Relaxed structures from a DFT study of interstitial O near the interface of amorphous Al2O3 on amorphous InGa3Zn2O8

They can include metastable forms and reference structures, such as a clean host or a free molecule. Learned potentials proposed many of the starting structures, and made any amorphous part.

A periodic cell (Al52Ga30In10O158Zn20), relaxed in r2SCAN:
270
Lattice="11 0 0 0 11 0 0 0 25.3497" pbc="T T T"
Ga 8.349 3.893 0.209
O 7.871 9.372 0.22
O 0.279 9.901 0.282
In 2.494 3.9 0.428
Zn 7.598 0.327 0.699
Zn 3.592 0.682 0.671
O 5.607 7.197 0.732
Ga 5.531 5.226 0.925
Ga 9.585 9.079 0.933
Ga 3.419 7.338 0.985
O 3.677 5.468 1.14
O 8.945 5.453 1.12
O 5.782 3.178 1.19
In 10.975 6.183 1.236
O 1.505 7.723 1.184
O 8.971 2.799 1.579
O 2.982 2.291 1.667
Zn 10.916 2.855 1.699
O 3.285 10.123 1.734
O 0.368 0.977 1.767
Zn 1.441 9.705 1.903
O 6.289 0.319 2.145
O 9.005 10.548 2.131
O 0.786 4.457 2.3
O 9.877 7.785 2.335
Ga 6.05 2.059 2.583
Zn 8.305 6.395 2.731
O 3.931 7.834 2.745
O 6.026 5.493 2.752
O 7.268 8.001 3.056
Ga 10.309 0.355 3.176
Zn 8.687 3.642 3.247
Ga 5.63 7.279 3.237
Ga 2.821 1.978 3.442
Ga 3.854 9.87 3.449
In 7.314 10.009 3.466
O 0.403 9.818 3.622
O 4.66 2.496 3.831
Zn 4.797 4.527 3.832
O 0.994 6.724 3.843
O 7.296 2.395 3.912
Ga 1.296 4.822 4.04
Ga 10.735 8.053 3.967
O 2.842 0.326 4.153
O 8.751 5.222 4.239
O 10.042 1.863 4.262
Zn 2.842 7.129 4.3
O 5.437 9.81 4.382
O 1.768 2.949 4.546
O 3.151 5.197 4.607
O 8.725 10.655 4.913
O 2.995 8.898 5.033
O 5.197 7.236 5.082
Ga 8.361 1.499 5.195
Zn 1.619 10.282 5.185
Ga 5.535 2.413 5.514
O 5.953 4.223 5.544
O 10.111 7.995 5.664
Zn 10.722 2.97 5.843
O 0.593 4.735 5.798
Ga 4.681 8.861 5.938
O 6.707 1.127 6.093
In 7.862 4.972 6.144
Zn 4.904 5.83 6.284
O 8.79 2.871 6.45
In 2.503 3.831 6.45
Zn 10.847 6.343 6.646
O 4.091 2.388 6.688
In 9.215 9.563 6.721
O 0.652 10.252 6.806
O 4.603 10.447 6.993
O 7.172 9.165 7.196
O 1.002 2.524 7.415
O 9.268 5.666 7.391
Ga 6.385 10.806 7.374
O 6.389 6.001 7.549
O 3.745 5.045 7.62
O 1.404 7.084 7.563
O 4.338 8.056 7.724
Zn 1.52 0.664 7.763
O 8.936 0.317 7.994
Ga 0.861 8.744 7.99
Ga 4.478 1.874 8.404
In 8.097 2.252 8.446
Zn 3.073 6.698 8.503
O 10.096 8.923 8.621
O 6.176 1.163 8.681
In 6.316 7.794 8.722
Ga 3.94 9.76 8.667
Ga 5.505 4.795 8.829
O 3.18 0.692 8.871
O 7.178 4.014 9.044
O 2.155 9.392 9.082
Ga 0.422 2.829 9.191
Zn 8.835 5.277 9.202
O 9.692 3.274 9.5
O 0.369 0.944 9.624
O 4.532 3.274 9.595
O 5.578 9.668 9.628
Ga 9.722 10.942 9.672
O 1.702 4.016 9.809
O 4.852 6.263 9.799
O 7.921 7.136 9.879
O 10.436 6.306 10.028
Ga 9.595 7.931 10.281
Zn 1.96 0.007 10.369
Zn 6.356 0.264 10.538
O 8.291 0.992 10.495
Ga 3.147 3.337 10.785
O 2.481 6.957 11.012
O 10.209 9.702 10.985
In 0.869 5.478 11.164
O 3.154 9.92 11.419
O 2.477 1.788 11.534
In 9.15 2.626 11.592
Ga 4.282 6.372 11.569
Zn 7.787 6.368 11.78
O 5.368 1.153 11.991
O 0.014 3.565 11.951
O 3.578 4.652 12.031
O 8.228 4.506 12.12
Ga 2.408 8.463 12.139
O 5.986 6.979 12.215
O 9.158 7.726 12.22
Zn 3.713 0.36 12.562
O 10.297 1.144 12.824
Ga 1.077 1.614 12.793
Ga 10.082 9.213 12.77
O 3.804 7.737 13.218
O 0.849 8.449 13.167
O 0.661 5.673 13.273
Ga 6.178 1.968 13.381
Ga 5.714 8.335 13.406
O 1.982 0.141 13.533
O 8.023 2.157 13.582
O 5.995 3.768 13.682
Al 0.056 4.086 13.663
O 6.259 10.018 13.706
Al 7.843 4.145 13.805
Zn 4.098 4.193 13.79
O 1.282 2.89 14.075
Al 0.69 7.066 14.289
O 9.656 10.034 14.346
Ga 9.413 0.985 14.538
O 9.547 4.063 14.575
O 7.492 5.675 14.741
O 5.477 1.403 15.067
O 4.171 5.706 15.096
Al 3.677 7.51 15.098
O 5.692 7.617 15.152
O 3.313 9.338 15.22
Al 1.971 10.506 15.162
O 2.039 6.766 15.322
O 10.274 7.307 15.261
Al 6.385 10.85 15.251
O 3.283 3.428 15.507
Al 5.881 5.786 15.616
O 8.005 0.364 15.827
Al 1.424 2.511 15.847
Al 8.728 6.528 15.757
Al 9.92 9.029 15.847
O 10.521 1.91 15.865
Al 2.523 5.095 15.914
O 2.273 0.972 16.076
O 0.829 4.278 16.125
O 8.276 8.271 16.093
O 0.612 9.71 16.055
Al 4.785 2.709 16.171
Al 9.863 3.592 16.378
O 5.844 4.129 16.477
O 5.717 9.832 16.506
Al 6.611 8.26 16.715
Al 4.057 9.423 16.849
O 8.139 2.859 16.909
O 9.008 5.187 16.911
O 4.009 7.681 17.038
O 6.739 6.405 17.143
Al 8.008 1.193 17.424
Al 7.366 4.391 17.363
O 4.353 1.95 17.663
O 2.667 5.306 17.65
O 2.874 10.234 17.729
O 1.576 2.55 17.826
Al 1.112 9.645 17.805
Al 2.706 1.056 17.954
O 10.334 3.476 18.222
Al 2.871 6.98 18.188
O 1.43 7.972 18.229
O 10.247 9.129 18.188
O 6.586 0.624 18.308
Al 1.212 4.353 18.271
O 6.882 8.56 18.449
O 9.393 0.823 18.466
O 0.905 0.231 18.628
Al 10.951 1.825 18.585
O 0.161 5.755 18.577
Al 7.294 6.855 18.914
Al 9.518 5.07 18.97
Al 10.788 7.457 18.974
O 7.564 4.781 19.073
O 9.033 6.874 19.089
Al 5.192 1.569 19.212
Al 6.436 10.084 19.388
Al 9.514 10.277 19.37
O 4.771 9.372 19.629
O 3.453 0.966 19.693
O 3.503 6.829 19.801
O 6.022 2.921 20.123
O 1.916 4.274 20.054
O 6.004 6.45 20.064
O 8.015 10.084 20.229
O 0.499 1.916 20.295
Al 1.026 0.169 20.509
Al 6.197 4.711 20.515
O 5.783 0.472 20.611
Al 4.958 7.846 20.63
O 2.144 9.755 20.598
O 9.845 4.715 20.687
O 0.244 7.498 20.691
Al 3.822 10.479 20.677
Al 2.987 5.499 20.817
O 10.473 10.362 20.817
Al 1.371 3.06 21.24
O 4.423 4.612 21.378
Al 6.635 1.824 21.475
Al 1.787 8.159 21.543
Al 0.112 5.83 21.556
O 6.309 8.591 21.596
O 1.871 6.266 21.944
O 3.657 8.235 21.886
Al 7.672 9.571 21.895
O 8.312 2.354 21.958
O 7.242 4.895 22.019
Al 8.924 4.218 22.142
O 1.076 0.406 22.302
O 2.746 2.463 22.252
O 0.493 4.009 22.401
O 3.984 10.943 22.48
Al 10.684 10.186 22.62
Al 4.189 3.407 22.66
O 9.156 9.058 22.733
O 7.171 0.111 22.841
O 5.684 2.472 22.833
O 9.84 6.034 22.786
O 0.878 8.833 23.045
Al 2.554 0.839 23.051
Al 6.63 5.781 23.436
O 5.053 6.398 23.431
Al 8.515 1.377 23.453
Al 4.278 7.927 23.479
Al 5.445 10.813 23.521
Al 9.304 7.477 23.562
O 10.004 0.483 23.894
O 9.306 3.746 23.925
O 7.631 7.119 24.044
Al 0.071 3.974 24.072
O 5.453 9.153 24.144
O 4.087 3.502 24.422
O 2.951 8.036 24.634
O 2.146 0.566 24.706
Al 5.741 2.6 24.756
O 6.679 4.583 24.809
Al 1.12 8.398 24.784
O 5.149 0.877 24.887
O 7.564 1.922 24.855
O 0.959 5.176 24.988
O 10.328 7.708 24.997
O 0.545 2.604 25.087
Al 6.644 8.211 25.075
Al 0.439 0.758 25.242

A periodic cell (Al104Ga60In20O317Zn40, charge +1, net moment 1 μB), relaxed in HSE06:
541
Lattice="11 11 0 -11 11 0 0 0 25.3497" pbc="T T T"
Ga -2.627 3.947 0.217
O -3.138 9.363 0.205
O 7.872 9.355 0.231
O 0.287 9.915 0.276
Ga -2.664 14.939 0.278
O 0.285 20.897 0.285
In 2.543 3.892 0.377
In 2.533 14.887 0.404
O -5.421 7.181 0.612
Zn -3.502 11.293 0.626
O 5.623 7.185 0.723
Zn 7.553 11.303 0.709
Zn -7.403 11.68 0.668
Zn 3.61 11.677 0.695
Ga -1.416 9.096 0.925
Ga -5.459 16.237 0.941
Ga 5.541 16.235 0.936
Ga -1.413 20.079 0.933
Ga 3.44 7.331 0.983
Ga 3.445 18.325 0.991
O -2.055 5.507 1.125
O 3.687 5.461 1.106
O -2.044 16.494 1.125
O 3.685 16.455 1.123
In -0.021 6.193 1.231
O 1.514 7.717 1.177
O -5.191 14.184 1.181
O 5.81 14.187 1.193
O 1.522 18.72 1.193
In -0.01 17.195 1.259
O -2.011 2.869 1.591
Zn -0.063 2.883 1.648
O -2.01 13.854 1.615
O 0.351 0.996 1.733
O -7.707 10.114 1.729
O -8.017 13.309 1.658
O 2.986 13.304 1.68
Zn -0.06 13.895 1.678
O 3.28 10.123 1.763
O 0.352 12.011 1.75
Zn -9.552 9.701 1.897
Zn 1.439 9.684 1.895
O -2.015 10.547 2.127
O 8.985 10.538 2.145
O 6.284 11.347 2.191
O -4.716 11.357 2.156
O 0.729 4.489 2.338
O -1.122 7.805 2.322
O -1.128 18.789 2.331
O 0.748 15.493 2.354
Ga -4.956 13.094 2.605
Ga 6.052 13.093 2.611
O -7.048 7.816 2.744
O 3.929 7.81 2.75
O -5.011 5.531 2.763
Zn -2.693 6.424 2.753
O -5.012 16.504 2.781
Zn -2.701 17.388 2.775
O -3.759 8.018 3.039
O 7.25 7.987 3.112
Ga -0.719 11.393 3.132
Ga 10.296 11.388 3.129
Zn -2.319 3.676 3.272
Ga -5.374 7.298 3.334
Ga 5.61 7.283 3.313
Zn -2.291 14.611 3.333
Ga -7.137 9.89 3.442
In -3.704 10.021 3.439
Ga -8.173 13.027 3.443
Ga 3.845 9.886 3.473
In 7.282 9.996 3.47
Ga 2.828 13.02 3.461
O 0.369 9.85 3.591
O 0.375 20.841 3.592
O 4.657 13.541 3.848
O 0.944 6.74 3.895
O 7.288 13.441 3.931
O -6.345 13.537 3.853
Zn -6.224 15.573 3.911
Zn 4.772 15.576 3.877
O 0.952 17.74 3.895
Ga -0.294 8.091 3.958
O -3.738 13.411 3.957
Ga -0.292 19.086 3.963
Ga 1.257 4.826 4.068
O -8.135 11.361 4.113
Ga 1.273 15.832 4.089
O 2.864 11.365 4.157
O -0.996 1.825 4.287
O -2.321 5.248 4.291
Zn 2.802 7.138 4.289
O -1.017 12.85 4.282
O -2.314 16.214 4.306
Zn 2.807 18.152 4.281
O -5.565 9.774 4.367
O 5.417 9.751 4.397
O 1.758 2.96 4.56
O 1.77 13.97 4.576
O 3.098 5.21 4.659
O 3.115 16.231 4.656
O -2.384 10.669 4.948
O -8.017 8.926 4.998
O 2.947 8.919 5.014
O 8.604 10.663 4.956
O -5.824 7.234 5.148
O 5.124 7.209 5.142
Zn -9.384 10.334 5.11
Zn 1.588 10.339 5.125
Ga -2.712 12.498 5.241
Ga 8.301 12.51 5.207
O -0.987 8.024 5.625
Ga -5.523 13.44 5.565
Ga 5.469 13.456 5.557
O -5.106 15.252 5.624
O 5.893 15.258 5.595
O -0.975 19.016 5.633
O 0.515 4.699 5.806
O 0.523 15.7 5.826
Zn -0.315 2.918 5.861
Ga -6.354 8.87 5.948
Zn -0.322 13.921 5.882
Ga 4.598 8.835 5.969
O 6.633 12.161 6.114
In -3.212 4.982 6.188
O -4.357 12.167 6.181
In -3.212 15.976 6.208
Zn 4.789 5.86 6.417
Zn 4.789 16.856 6.379
O -2.258 2.855 6.492
In 2.434 3.866 6.501
O -2.256 13.85 6.51
In 2.424 14.842 6.528
Zn -0.258 6.341 6.559
Zn -0.26 17.334 6.595
In -1.915 9.56 6.704
In 9.088 9.552 6.697
O 0.557 10.293 6.702
O -6.966 13.443 6.732
O 4.039 13.432 6.733
O 0.613 21.289 6.702
O 4.521 10.429 6.989
O -6.46 10.451 6.978
O -3.938 9.161 7.206
O 7.073 9.164 7.243
O 0.949 2.493 7.444
O -1.824 5.734 7.44
Ga 6.291 10.81 7.358
O 1.302 7.065 7.485
Ga -4.697 10.811 7.453
O 0.933 13.462 7.452
O -1.832 16.724 7.464
O 1.315 18.056 7.5
O -4.699 6.001 7.623
O 3.603 5.089 7.733
O -6.785 8.049 7.743
Zn -9.514 11.628 7.74
O 3.627 16.075 7.71
O -4.715 17.007 7.663
O 4.201 8.036 7.777
Ga 0.833 8.755 7.79
Zn 1.475 11.592 7.78
Ga 0.859 19.755 7.792
O -2.216 11.233 8.117
O 8.857 11.25 8.067
Ga -6.588 12.921 8.448
Ga 4.43 12.9 8.44
O -0.912 8.845 8.478
In -3.005 13.212 8.49
In 8.024 13.193 8.47
O -0.898 19.838 8.451
Ga -7.154 9.78 8.637
Zn 2.842 6.69 8.708
In -4.846 7.817 8.74
Ga 3.846 9.77 8.664
O 6.109 12.141 8.693
Zn 2.902 17.707 8.665
In 6.152 7.812 8.791
O -4.913 12.175 8.751
O 2.022 9.52 8.914
O -7.883 11.724 8.859
O 3.13 11.729 8.891
Ga -5.584 15.83 8.95
Ga 5.435 15.816 8.904
O -3.885 3.978 9.027
O -8.956 9.466 8.957
O -3.908 14.991 9.076
Ga 0.37 2.737 9.219
Zn -2.186 5.062 9.172
Ga 0.334 13.727 9.226
Zn -2.242 16.119 9.231
O -1.357 3.199 9.522
O -1.39 14.201 9.522
O -5.531 9.717 9.587
O 5.449 9.677 9.649
O -6.555 14.302 9.649
O 4.482 14.284 9.639
O 0.249 0.868 9.684
O 0.219 11.86 9.701
Ga -1.451 10.939 9.816
Ga 9.585 10.94 9.771
O 1.607 14.932 9.808
O 1.577 3.96 9.873
O -6.158 6.287 9.909
Ga -1.541 7.911 9.917
Ga -1.522 18.891 9.885
O 4.824 6.296 9.974
O -3.274 7.377 9.983
O -3.23 18.268 9.969
Zn -9.085 11.037 10.347
O -0.91 17.235 10.331
O -1.021 6.216 10.378
Zn 1.896 11.04 10.37
O 8.205 12.001 10.548
O 2.034 6.908 10.637
Zn -4.773 11.238 10.64
Zn 6.28 11.23 10.561
O -2.816 11.998 10.614
O 2.224 17.891 10.664
Ga 3.068 14.309 10.809
Ga 3.061 3.361 10.851
O -1.232 20.461 10.949
O -1.247 9.462 11.007
In 0.772 16.415 11.115
In 0.669 5.4 11.207
O -8.008 9.841 11.362
O 2.939 9.793 11.356
O 2.422 12.737 11.527
O -8.581 12.754 11.518
Zn -3.153 6.194 11.582
In -1.859 2.575 11.673
In -1.889 13.582 11.684
Ga 4.346 17.312 11.693
Ga 4.431 6.352 11.782
Zn -3.175 17.283 11.756
Ga 2.168 8.265 11.904
O -0.042 14.543 11.942
Ga 2.24 19.307 11.896
O 3.517 15.622 12.033
O -0.053 3.56 12.072
O -2.839 4.389 12.127
O 3.573 4.656 12.069
O 5.315 12.014 12.069
O -5.7 12.058 12.17
O -2.818 15.432 12.189
O -4.95 6.596 12.379
O 6.07 6.89 12.431
Zn 3.682 11.127 12.534
Zn -7.376 11.229 12.55
O -0.716 1.075 12.791
Ga 1.053 1.549 12.806
Ga 1.094 12.542 12.847
Ga -1.147 20.081 12.783
Ga -1.175 9.064 12.854
O -0.689 12.11 12.86
O 0.642 19.316 12.938
O -7.462 7.477 12.972
O 3.486 7.468 12.975
O -2.471 7.721 12.957
O 0.605 8.333 13.01
O -4.551 9.687 12.979
O -2.509 18.832 12.952
O 0.689 16.63 13.222
O 0.609 5.661 13.309
Ga 6.186 12.84 13.42
Ga -4.229 7.815 13.519
Ga 6.735 8.238 13.539
O -9.063 11.071 13.548
O 1.996 11.082 13.551
Ga -4.772 12.727 13.599
O 8.024 13.079 13.619
Al 0.076 15.06 13.638
O -2.927 13.109 13.71
O 5.994 14.644 13.729
Al -3.199 4.102 13.828
Al 0.105 4.071 13.839
O 6.56 10.028 13.788
O -4.981 14.582 13.775
Zn -6.818 15.121 13.79
Zn 4.139 15.168 13.768
O -4.315 10.521 13.947
Al -3.176 15.055 13.886
O 1.339 2.815 14.047
O 1.302 13.875 14.067
Al 0.736 18.04 14.205
Al 0.681 7.073 14.292
O 9.716 10.039 14.342
O -1.359 10.022 14.42
Ga 9.426 11.959 14.549
O -1.511 4.041 14.598
Ga -1.544 11.968 14.614
O -1.401 15.121 14.582
O -3.526 5.673 14.773
Al -7.266 7.508 14.812
Al 3.736 7.502 14.817
O -3.498 16.575 14.857
O 4.215 5.722 15.015
O 4.228 16.727 15.032
O 5.813 7.624 15.115
O -5.221 7.668 15.089
O -7.653 9.294 15.115
O 3.401 9.301 15.096
O 5.524 12.347 15.13
Al -9.003 10.492 15.188
Al 2.049 10.487 15.18
O 2.095 17.781 15.241
O -0.649 18.304 15.212
O 2.087 6.819 15.263
Al 6.488 10.834 15.323
O -5.501 12.468 15.341
O -0.676 7.311 15.357
O 3.273 3.478 15.531
O 3.319 14.448 15.505
Al -5.126 5.799 15.679
Al -5.128 16.831 15.666
Al -2.179 17.509 15.694
Al 1.463 2.529 15.824
Al -2.231 6.514 15.762
Al 1.484 13.53 15.846
Al -1.022 20.007 15.784
O -0.467 1.92 15.852
O 0.793 4.31 15.889
Al 2.511 5.15 15.852
Al -1.055 9.034 15.944
O 8.093 11.347 15.908
O -0.415 12.951 15.906
Al 2.574 16.136 15.891
O 0.679 9.696 16.033
O -2.724 8.238 16.122
O -2.808 11.443 16.057
O -8.715 11.979 16.073
O 2.334 11.985 16.054
O 0.883 15.301 16.122
O -2.655 19.241 16.081
O 0.641 20.681 16.075
Al 4.821 13.7 16.163
Al -4.565 11.342 16.312
Al -6.245 13.837 16.283
Al -1.157 3.575 16.377
Al -1.013 14.699 16.367
O 5.781 9.796 16.534
O 5.856 15.134 16.496
O -5.289 9.814 16.608
O -5.168 15.21 16.583
Al 6.681 8.238 16.748
Al 4.116 9.338 16.738
Al -4.385 8.252 16.773
Al -6.956 9.341 16.761
O -2.73 14.052 16.825
O -1.993 5.182 16.928
O -2.854 2.854 16.96
O -6.901 7.633 17.013
O 4.084 7.627 17.002
O -1.859 16.301 16.953
O -4.28 6.401 17.183
O -4.21 17.416 17.193
Al -3.567 15.535 17.327
Al -3.626 4.389 17.38
Al 8.054 12.191 17.472
Al -2.703 12.476 17.51
O 2.623 5.315 17.597
O -8.105 10.21 17.641
O 2.947 10.198 17.612
O 2.714 16.317 17.63
O -6.726 13.027 17.732
O 4.411 12.951 17.665
O 1.573 2.594 17.781
Al 1.189 9.64 17.766
O 1.665 13.558 17.819
Al 1.139 20.63 17.826
Al -8.296 12.043 17.948
Al 2.786 12.03 17.917
O -4.368 12.047 17.959
Al 2.918 6.98 18.146
O -0.733 9.161 18.117
O -0.635 3.492 18.205
O 1.464 7.973 18.226
O -0.564 14.507 18.233
Al 2.941 17.98 18.173
Al 1.258 4.356 18.343
O 6.631 11.608 18.339
Al 1.276 15.37 18.275
O 1.499 18.967 18.262
O -0.672 20.131 18.284
O -4.103 8.509 18.52
O 6.965 8.557 18.475
O 9.442 11.826 18.503
Al -0.016 1.837 18.565
O 0.193 5.75 18.591
O 1.001 11.217 18.605
O -10.03 11.254 18.613
O -1.482 11.93 18.6
Al 0.096 12.86 18.592
O 0.243 16.772 18.637
Al -3.68 6.801 18.946
Al -1.453 5.074 18.959
Al -0.176 7.459 18.959
Al -1.415 16.097 18.968
Al -3.639 17.857 18.961
Al -0.154 18.467 19.024
O -3.422 4.795 19.088
O -1.931 6.873 19.075
O -3.365 15.778 19.073
Al 5.238 12.548 19.212
Al -5.757 12.587 19.18
O -1.906 17.883 19.154
Al 6.475 10.064 19.397
Al -1.404 10.31 19.36
Al 9.537 10.276 19.403
O -6.315 9.262 19.644
O 4.827 9.345 19.65
O -7.53 11.908 19.687
O 3.509 11.921 19.663
O 3.547 6.801 19.765
Al -4.577 9.73 19.761
O 3.536 17.765 19.805
O 1.966 4.264 20.065
O -4.961 6.425 20.131
O 6.054 6.424 20.081
O 6.071 13.897 20.136
O 1.966 15.244 20.061
O -2.884 10.114 20.22
O -4.929 13.88 20.178
O 0.539 1.932 20.274
O 8.04 10.084 20.259
O 0.61 12.892 20.296
O -5.085 11.417 20.397
Al 1.115 11.148 20.494
Al -9.963 11.183 20.504
Al -4.753 15.675 20.514
Al 6.225 15.679 20.544
Al -6.096 7.752 20.646
Al 5.002 7.818 20.632
O -8.904 9.718 20.591
O 2.219 9.739 20.602
Al -7.243 10.409 20.63
O 5.806 11.456 20.631
O -1.136 4.717 20.681
O 0.272 7.512 20.675
Al 3.896 10.466 20.682
O -1.104 15.723 20.692
Al 3.033 5.504 20.817
O -0.436 10.339 20.8
Al 3.014 16.456 20.83
O 0.254 18.483 20.755
O -0.515 21.395 20.842
Al 1.397 3.059 21.249
Al 1.437 14.039 21.255
O 4.462 4.605 21.378
O -4.607 8.728 21.357
O 4.453 15.568 21.384
Al 0.129 5.844 21.532
Al 1.82 8.154 21.535
Al -4.283 12.703 21.505
Al 6.674 12.801 21.484
O 6.346 8.557 21.616
Al 0.15 16.801 21.567
Al 1.785 19.141 21.569
O 1.887 6.259 21.917
O -7.343 8.237 21.9
O 3.688 8.185 21.882
Al 7.702 9.541 21.91
Al -3.232 9.662 21.915
O -3.716 4.856 22.03
O 8.35 13.329 21.981
O -2.624 13.39 21.951
O -3.724 15.901 22.031
O 1.905 17.24 21.951
Al -2.033 4.191 22.143
Al -2.052 15.24 22.109
O -9.894 11.411 22.292
O 1.135 11.397 22.293
O 2.798 13.439 22.267
O -8.228 13.468 22.25
O 0.491 4 22.392
O -6.99 10.955 22.406
O 0.54 14.983 22.407
O 4.024 10.921 22.491
Al -0.255 10.22 22.616
Al -6.755 14.376 22.63
Al -0.287 21.181 22.625
O -3.914 11.138 22.714
Al 4.241 14.371 22.666
O -1.805 20.022 22.731
O -1.118 6.066 22.77
O -1.794 9.117 22.769
O -5.283 13.423 22.822
O 5.726 13.437 22.85
O 7.204 11.081 22.859
O -1.121 16.943 22.852
O 0.907 8.835 23.042
Al -8.414 11.839 23.027
Al 2.601 11.818 23.059
O 0.905 19.834 23.066
O -5.873 6.443 23.268
Al -4.326 5.774 23.421
Al -4.353 16.782 23.437
O 5.075 6.392 23.453
Al -1.649 7.502 23.548
Al -6.722 7.913 23.491
Al 4.3 7.919 23.483
Al -5.548 10.831 23.467
Al 5.479 10.804 23.532
Al 8.528 12.34 23.466
Al -2.208 12.767 23.569
Al -1.661 18.444 23.566
O -1.673 3.788 23.94
O 10.031 11.467 23.889
O -0.911 11.584 23.903
O -1.656 14.602 23.94
O -3.338 7.145 23.979
O -5.508 9.147 24.043
O -3.338 18.11 24.035
Al 0.091 3.977 24.067
O 5.474 9.144 24.147
Al 0.114 15 24.073
O -6.869 14.475 24.396
O 4.133 14.496 24.421
O 2.972 8.04 24.64
O 2.966 19.015 24.644
O -8.828 11.556 24.682
O 2.18 11.571 24.712
Al -5.228 13.575 24.741
O -4.3 4.611 24.818
Al 1.138 8.405 24.783
Al 5.781 13.582 24.77
O -4.281 15.597 24.82
Al 1.131 19.392 24.802
O -5.82 11.843 24.884
O 5.181 11.86 24.908
O -3.417 12.929 24.859
O 7.593 12.903 24.866
O 0.978 5.153 25.011
O -0.653 7.724 24.996
Al -4.345 8.205 25.017
O 0.977 16.182 25.02
O -0.648 18.7 25
O 0.573 2.596 25.057
Al 6.661 8.189 25.066
O 0.613 13.636 25.091
Al 0.46 0.754 25.218
Al 0.48 11.777 25.246
